Calculated properties

## 4H-SiC, F–Ti defect pair (F_C–Ti_Si), in its lowest form at each charge
DD-r2SCAN results
remark: not checked against measurements
relaxation volume (charge +3, Fermi level at the valence band top): 7.8 Å³
relaxation volume (charge +3, Fermi level at the conduction band bottom): 9.3 Å³
slope of the formation energy with tensile biaxial strain in the (001) plane (charge +3, Fermi level at the valence band top): -344 meV/%
slope of the formation energy with tensile strain under uniaxial stress along [100] (charge +3, Fermi level at the valence band top, minimum over orientations): -146 meV/%
slope of the formation energy with tensile strain under uniaxial stress along [100] (charge +3, Fermi level at the valence band top, maximum over orientations): -123 meV/%